DFT results

crystal  case  theory  remark  valence band edge spin splitting (minority minus majority) [eV]  conduction band edge spin splitting (minority minus majority) [eV]
heavily niobium-doped ZnO (P63mc, 6.25% of the zinc replaced, 2.6×10²¹ dopant atoms/cm³)  neutral dopants arranged periodically, fixed undoped r2SCAN cell, without spin-orbit interaction  HSE06 on r²SCAN geometries  not checked against measurements; unreliable, as the coarse k-mesh may polarize the carriers falsely  0.023  0.206